Calculations on antipolar orthorhombic (Pbca) HfO2 with Y on 6.25% of the cation sites, Si on 3.12% of the cation sites and compensating vacancies on 1.56% of the O sites (stress-free, one quasi-random Hf29Y2SiO63 cell) with HSE06 on r²SCAN+rVV10 geometries (remark: not checked against measurements) yield a highest filled level relative to the polar Pca21 phase's (aligned at the anions) of -0.11 eV and a lowest empty level relative to the polar Pca21 phase's (aligned at the anions) of 0.16 eV.
Calculations on t-HfO2:Gd (P42/nmc) with 6.25% Gd on the cation sublattice and 1.56% charge-compensating V_O on the O sublattice (fully relaxed, single Hf30Gd2O63 SQS) with HSE06 on r²SCAN+rVV10 geometries (remark: not checked against measurements; 4f levels left out) yield a highest filled level relative to the polar Pca21 phase's (aligned at the anions) of -0.11 eV and a lowest empty level relative to the polar Pca21 phase's (aligned at the anions) of 1.13 eV.
Calculations on t-HfO2:In (P42/nmc) with 18.8% In on the cation sublattice and 4.69% charge-compensating V_O on the O sublattice (fully relaxed, single Hf26In6O61 SQS) with HSE06 on r²SCAN+rVV10 geometries (remark: not checked against measurements; the tetragonal cell is distorted, and is tetragonal only on average) yield a highest filled level relative to the polar Pca21 phase's (aligned at the anions) of -0.06 eV and a lowest empty level relative to the polar Pca21 phase's (aligned at the anions) of 0.08 eV.
With HSE06 on r²SCAN+rVV10 geometries, we obtain for Sn-doped monoclinic HfO2 (P21/c) with 12.5% of cation sites substituted (fully relaxed, single Hf28Sn4O64 SQS) (remark: not checked against measurements) a highest filled level relative to the polar Pca21 phase's (aligned at the anions) of 0.07 eV and a lowest empty level relative to the polar Pca21 phase's (aligned at the anions) of -0.20 eV.